Computed values

Within HSE06 on r2SCAN geometries, an O atom (bonded to 2 In and 2 Zn; 3.37 Å from the defect) at an O vacancy (charge 0; the missing O was bonded to 1 In and 3 Zn; nearest metals In at 1.7 Å, Zn at 1.7 Å, Zn at 1.7 Å, Zn at 2.6 Å and Zn at 3.3 Å) in amorphous In-Zn oxide (In:Zn = 1:1) (remark: such values missed their lab check; a learned potential made the glass) is found to have a ¹⁷O NMR quadrupolar coupling parameter C_Q of 2.70 MHz.
An O atom (bonded to 1 In, 1 Ga and 1 Zn; 2.89 Å from the defect) at an O vacancy holding one H (charge -1; as H on metal; the missing O was bonded to 2 In and 1 Ga; nearest metals Ga at 1.8 Å, In at 2.2 Å, Zn at 2.7 Å, Ga at 3.0 Å and In at 3.2 Å) in underdense amorphous InGaZnO$_{4}$ of density 4.75 g/cm³ was studied in LAK on r2SCAN geometries (remark: such values missed their lab check; a learned potential made the glass; it may ionize in a larger cell; metals trap two of the electrons, and in HSE06 such forms are almost never as stable as charge +1), where its ¹⁷O NMR quadrupolar coupling parameter C_Q equals -3.18 MHz.
An O atom (bonded to 3 Ga at 1.83 to 1.88 Å) in amorphous 1:3:2 indium-gallium-zinc oxide (pristine, quenched model 1) was studied in r2SCAN with semicore states (remark: such values missed their lab check; a learned potential made the glass), where its ¹⁷O NMR quadrupolar coupling parameter C_Q equals 5.34 MHz.
Within HSE06 on r2SCAN geometries, an O atom (bonded to 2 Ga and 1 Zn at 1.79 to 1.99 Å) in amorphous 2:1:2 indium-gallium-zinc oxide (pristine, quenched model 4) (remark: such values missed their lab check; a learned potential made the glass) is found to have a ¹⁷O NMR quadrupolar coupling parameter C_Q of -4.68 MHz.
Within LAK on r2SCAN geometries, an O atom (bonded to 1 In and 2 Ga at 1.82 to 2.11 Å) in amorphous 2:2:1 indium-gallium-zinc oxide (pristine, quenched model 2) (remark: such values missed their lab check; a learned potential made the glass) is found to have a ¹⁷O NMR quadrupolar coupling parameter C_Q of 4.40 MHz.
Within LAK on r2SCAN geometries, an O atom (bonded to 4 In; to 3 In without the defect; 2.99 Å from the defect) at interstitial H (charge -1; as a hydroxyl; nearest metals In at 2.6 Å, In at 2.6 Å, In at 2.6 Å, In at 2.7 Å and In at 3.4 Å) in amorphous 10:1:1 indium-gallium-zinc oxide (remark: such values missed their lab check; a learned potential made the glass; it may ionize in a larger cell; metals trap two of the electrons, and in HSE06 such forms are almost never as stable as charge +1) is found to have a ¹⁷O NMR quadrupolar coupling parameter C_Q of -2.88 MHz.
Within r2SCAN, an O atom (bonded to 1 Ga and 3 Zn; 3.74 Å from the defect) at interstitial H (charge +1; as a hydroxyl; nearest metals Zn at 2.5 Å, Zn at 2.6 Å, In at 2.7 Å, In at 2.8 Å and Ga at 2.9 Å) in amorphous 1:1:2 indium-gallium-zinc oxide (remark: such values missed their lab check; a learned potential made the glass; includes a lasting rearrangement of the glass) is found to have a ¹⁷O NMR quadrupolar coupling parameter C_Q of -2.67 MHz and an EFG asymmetry parameter η of 0.61.
Within LAK on r2SCAN geometries, an O atom (bonded to 4 In; 3.23 Å from the defect) at an O vacancy holding one H (charge +1; as H on metal; the missing O was bonded to 3 In and 1 Ga; nearest metals In at 2.0 Å, In at 2.2 Å, In at 2.3 Å, Ga at 2.9 Å and In at 3.7 Å) in amorphous oxide of In and Ga in the atomic ratio 3:1 (remark: such values missed their lab check; a learned potential made the glass; the sign means little, as η is near 1) is found to have a ¹⁷O NMR quadrupolar coupling parameter C_Q of 1.65 MHz.
An O atom (bonded to 2 In and 2 Zn; 2.80 Å from the defect) at an O vacancy (charge +2; the missing O was bonded to 4 Zn; nearest metals Zn at 2.4 Å, Zn at 2.5 Å, Zn at 2.6 Å, Zn at 2.6 Å and Zn at 3.3 Å) in amorphous oxide of In and Zn in the atomic ratio 1:3 was studied in HSE06 on r2SCAN geometries (remark: such values missed their lab check; a learned potential made the glass; includes a lasting rearrangement of the glass), where its ¹⁷O NMR quadrupolar coupling parameter C_Q equals -2.30 MHz.
An O atom (bonded to 4 In; 3.54 Å from the defect) at an O vacancy holding one H (charge -1; as H on metal; the missing O was bonded to 4 In; nearest metals In at 2.1 Å, In at 2.3 Å, In at 2.3 Å, In at 2.6 Å and Ga at 3.1 Å) in amorphous oxide of In and Ga in the atomic ratio 1:1 was studied in LAK on r2SCAN geometries (remark: such values missed their lab check; a learned potential made the glass; it may ionize in a larger cell; metals trap two of the electrons, and in HSE06 such forms are almost never as stable as charge +1), where its ¹⁷O NMR quadrupolar coupling parameter C_Q equals 2.00 MHz.
An O atom (bonded to 2 In and 2 Ga; to 1 In and 3 Ga without the defect; 3.93 Å from the defect) at interstitial H (charge +1; as a hydroxyl; nearest metals Ga at 2.3 Å, Zn at 2.4 Å, Ga at 2.8 Å, In at 3.1 Å and Zn at 3.2 Å) in amorphous 4:2:3 indium-gallium-zinc oxide was studied in LAK on r2SCAN geometries (remark: such values missed their lab check; a learned potential made the glass), where its ¹⁷O NMR quadrupolar coupling parameter C_Q equals -2.86 MHz.
Within LAK on r2SCAN geometries, an O atom (bonded to 3 In; to 4 In without the defect; 1.68 Å from the defect) at interstitial H (charge +1; as a hydroxyl; nearest metals In at 2.5 Å, In at 2.6 Å, In at 2.7 Å, In at 2.9 Å and In at 3.0 Å) in amorphous oxide of In and Zn in the atomic ratio 5:1 (remark: such values missed their lab check; a learned potential made the glass) is found to have a ¹⁷O NMR quadrupolar coupling parameter C_Q of 2.49 MHz.
Within LAK on r2SCAN geometries, an O atom (bonded to 3 In and 1 Zn; 3.90 Å from the defect) at an O vacancy holding one H (charge +1; as H on metal; the missing O was bonded to 3 In and 1 Ga; nearest metals In at 2.2 Å, In at 2.2 Å, In at 2.3 Å, Ga at 2.4 Å and In at 3.1 Å) in amorphous 4:1:1 indium-gallium-zinc oxide (remark: such values missed their lab check; a learned potential made the glass) is found to have a ¹⁷O NMR quadrupolar coupling parameter C_Q of 1.44 MHz.
An O atom (bonded to 1 In and 2 Ga at 1.85 to 2.03 Å) in amorphous In-Ga-Zn oxide (In:Ga:Zn = 1:4:1) (defect-free, quenched sample 1) was studied in r2SCAN (remark: such values missed their lab check; a learned potential made the glass), where its ¹⁷O NMR quadrupolar coupling parameter C_Q equals 5.33 MHz and its EFG asymmetry parameter η equals 0.54.
An O atom (bonded to 3 In; to 4 In without the defect; 1.74 Å from the defect) at interstitial H (charge -1; as a hydroxyl; nearest metals In at 2.6 Å, In at 2.7 Å, In at 2.8 Å, In at 2.8 Å and In at 3.1 Å) in amorphous In$_{2}$O$_{3}$ was studied in HSE06 on r2SCAN geometries (remark: such values missed their lab check; a learned potential made the glass; it may ionize in a larger cell; metals trap two of the electrons, and in HSE06 such forms are almost never as stable as charge +1; includes a lasting rearrangement of the glass), where its ¹⁷O NMR quadrupolar coupling parameter C_Q equals 4.61 MHz.
Within LAK on r2SCAN geometries, an O atom (bonded to 2 In and 2 Zn; 1.88 Å from the defect) at an O vacancy (charge +2; the missing O was bonded to 3 In and 1 Zn; nearest metals Zn at 1.9 Å, In at 2.1 Å, In at 2.4 Å, In at 2.9 Å and In at 3.3 Å) in amorphous oxide of In and Zn in the atomic ratio 2:1 (remark: such values missed their lab check; a learned potential made the glass; includes a lasting rearrangement of the glass) is found to have a ¹⁷O NMR quadrupolar coupling parameter C_Q of 3.35 MHz.
Within LAK on r2SCAN geometries, an O atom (bonded to 1 Ga and 3 Zn; 3.21 Å from the defect) at interstitial H (charge -1; as a hydroxyl; nearest metals Ga at 2.3 Å, Zn at 2.4 Å, Ga at 2.7 Å, Ga at 2.8 Å and Zn at 2.9 Å) in amorphous oxide of Ga and Zn in the atomic ratio 1:2 (remark: such values missed their lab check; a learned potential made the glass; metals trap two of the electrons, and in HSE06 such forms are almost never as stable as charge +1) is found to have a ¹⁷O NMR quadrupolar coupling parameter C_Q of 2.76 MHz.
Within HSE06 on r2SCAN geometries, an O atom (bonded to 1 In and 3 Zn; 3.09 Å from the defect) at an O vacancy holding one H (charge +1; as H on metal; the missing O was bonded to 4 Zn; nearest metals Zn at 1.8 Å, Zn at 1.8 Å, Zn at 2.4 Å, Zn at 2.9 Å and Zn at 3.1 Å) in amorphous oxide of In and Zn in the atomic ratio 1:5 (remark: such values missed their lab check; a learned potential made the glass) is found to have a ¹⁷O NMR quadrupolar coupling parameter C_Q of -2.57 MHz.
Within r2SCAN, an O atom (bonded to 2 Ga and 1 Zn; 3.05 Å from the defect) at an O vacancy (charge 0; the missing O was bonded to 1 Ga and 3 Zn; nearest metals Zn at 1.5 Å, Ga at 1.7 Å, Zn at 1.8 Å, Zn at 2.5 Å and Ga at 3.3 Å) in amorphous oxide of Ga and Zn in the atomic ratio 1:1 (remark: such values missed their lab check; a learned potential made the glass) is found to have a ¹⁷O NMR quadrupolar coupling parameter C_Q of 5.65 MHz and an EFG asymmetry parameter η of 0.76.
An O atom (bonded to 3 Ga; 2.69 Å from the defect) at an O vacancy holding one H (charge +1; as H on metal; the missing O was bonded to 2 In and 1 Ga; nearest metals Ga at 1.9 Å, In at 2.2 Å, In at 2.4 Å, Ga at 3.0 Å and Ga at 3.4 Å) in amorphous oxide of In and Ga in the atomic ratio 1:2 was studied in HSE06 on r2SCAN geometries (remark: such values missed their lab check; a learned potential made the glass), where its ¹⁷O NMR quadrupolar coupling parameter C_Q equals 6.51 MHz.
An O atom (bonded to 4 Zn; 3.13 Å from the defect) at an O vacancy holding two H (charge 0; as two H on metals; the missing O was bonded to 4 Zn; nearest metals Zn at 1.7 Å, Zn at 1.8 Å, Zn at 2.8 Å, Zn at 2.9 Å and Zn at 3.7 Å) in amorphous oxide of Ga and Zn in the atomic ratio 1:5 was studied in r2SCAN (remark: such values missed their lab check; a learned potential made the glass), where its ¹⁷O NMR quadrupolar coupling parameter C_Q equals 1.83 MHz and its EFG asymmetry parameter η equals 0.29.
An O atom (bonded to 2 In and 1 Ga; to 2 In, 1 Ga and 1 Zn without the defect; 2.70 Å from the defect) at an O vacancy holding two H (charge 0; as two H on metals; the missing O was bonded to 2 Ga and 1 Zn; nearest metals Ga at 1.9 Å, Zn at 1.9 Å, Ga at 2.2 Å, Ga at 2.8 Å and In at 3.6 Å) in amorphous 2:1:1 indium-gallium-zinc oxide was studied in LAK on r2SCAN geometries (remark: such values missed their lab check; a learned potential made the glass; includes a lasting rearrangement of the glass), where its ¹⁷O NMR quadrupolar coupling parameter C_Q equals 4.55 MHz.
Within HSE06 on r2SCAN geometries, an O atom (bonded to 1 In and 3 Zn at 1.91 to 2.12 Å) in amorphous In-Ga-Zn oxide (In:Ga:Zn = 5:1:3) (defect-free, quenched sample 1) (remark: such values missed their lab check; a learned potential made the glass) is found to have a ¹⁷O NMR quadrupolar coupling parameter C_Q of 2.19 MHz.
An O atom (bonded to 1 In, 1 Ga and 2 Zn at 1.90 to 2.19 Å) in amorphous 2:1:3 indium-gallium-zinc oxide (pristine, quenched model 2) was studied in r2SCAN with semicore states (remark: such values missed their lab check; a learned potential made the glass), where its ¹⁷O NMR quadrupolar coupling parameter C_Q equals -3.00 MHz.